{"formula": "CoNiAl2", "sg": "Pmc21", "xc": "PET-OMat-S (machine-learned potential)", "remark": "without LO-TO splitting", "highest phonon wavenumber at q = 0 (without LO–TO splitting) [1/cm]": 404}
{"formula": "platinum silicide", "sg": "Pm-3m", "case": "lattice parameters set to RuSi values", "xc": "DFT-PBEsol", "remark": "without LO-TO splitting", "highest phonon wavenumber at q = 0 (without LO–TO splitting) [1/cm]": 239}